DFT results

crystal  symmetry  case  theory  remark  result
V substituting for Ta in amorphous Ta4N  -  mean over sites  r2SCAN  a learned potential made the glass  Bader charge of V 0.56 e; VB(V) 12.4 Å3; magnetic moment of V 0.3 μB; first-neighbour distance of the V atom 2.04 angstrom
NiSi  Pnma, #62  interstitial vanadium diffusion, axes b < a < c  r2SCAN  -  QTAIM charge of V in the ground-state configuration 0.92 e; V magnetic moment in the lowest-energy configuration 0.86 μB; relaxation volume in the lowest-energy state 17.9 Å3; shortest V-Si distance in the lowest-energy state 2.39 angstrom; shortest V-Ni distance in the lowest-energy state 2.47 angstrom